DFT results

* Br at the Cu(111)/TiN(111) coincidence interface with N-terminated TiN, most compressed Cu site substituted (one solute per 0.66 nm²), 4:3 commensurate cells, misorientation 30°, TiN strains -2.4% and -2.4%: r²SCAN (remark: not checked against measurements; an idealized interface, with no sites tried inside the TiN) solute binding energy relative to a substitutional site in bulk Cu, negative if bound -0.09 eV